{"formula": "orthorhombic Ba5CdO6", "sg": "Pmmm", "xc": "PBEsol", "density [g/cm³]": 6.416, "mean distance to the nearest neighbour [Å]": 2.616, "lattice constant a [Å]": 3.773, "lattice constant b [Å]": 5.410, "lattice constant c [Å]": 11.35, "mean distance from Ba to its 6 nearest neighbours [Å]": 2.709}